DFT results

* hexagonal BiNa3 in P6_3/mmc, hexagonal: derived from the RPA on formation and cohesion (on PBEsol's orbitals) formation energy per Na atom by the RPA -0.65 eV
* cubic MgNa2Sn in F-43m, cubic: derived from the RPA on formation and cohesion (on PBEsol's orbitals) formation energy per Na atom by the RPA -0.51 eV